Computed values

According to r2SCAN, monoclinic Rb2HfBr4I2 [C2/m] has an E_form of -1.8 eV/atom.
At the PBEsol level, rhombohedral Ga5AlP2As4 [R3] shows an E_form of -0.4 eV/atom.
At the WC level, trigonal La2LuO3 [P-3m1] shows an E_form of -2.9 eV/atom.
At the PBEsol level, cubic Rb2NaAsF6 [Fm-3m] shows an E_form of -2.5 eV/atom.
At the r²SCAN+rVV10 level, orthorhombic IrPdGeSi [Pmn21] shows an E_form of -0.5 eV/atom.
At the AM05 level, tetragonal Au2AgAl [P4/mmm] shows an E_form of -0.3 eV/atom.
At the PET-OMat-S (machine-learned potential) level, cubic BaAu4Sb [F-43m] shows an E_form of -0.4 eV/atom.
According to PET-OMat-S (machine-learned potential), tetragonal ordered TiPdNiIn0.5Al0.5 [P-4m2] has an E_form of -0.5 eV/atom.
At the optB86b-vdW level, Hf4ZnGeC2 [P-6m2] shows an E_form of -0.8 eV/atom.
At the MS2 level, orthorhombic ScAuO3 [Cmmm] (remark: doubtful: it includes the strain energy of another functional's geometry) shows an E_form of -1.8 eV/atom.
According to AM05, Ca3Zr2TiN6 [C2/m] (remark: doubtful: it includes the strain energy of another functional's geometry) has an E_form of -1.7 eV/atom.
At the PBEsol level, monoclinic ordered Zr0.5Ti0.5GeSi [C2] shows an E_form of -0.6 eV/atom.